Calculations on ordered PbS0.5Te0.5 (R-3m, no. 166) (R-3m ordering, 38% unlike pairs) with DFT-r2SCAN yield a configurational energy relative to the ordered R-3m structure containing 25% unlike pairs of -0.288 meV per atom.
With SOGGA, we obtain for GeSeSnTe (R-3m, no. 166) (R-3m ordering, 38% unlike pairs) (remark: doubtful: it includes the strain energy of another functional's geometry) a configurational energy relative to the ordered R-3m structure containing 25% unlike pairs of 0.084 meV per atom.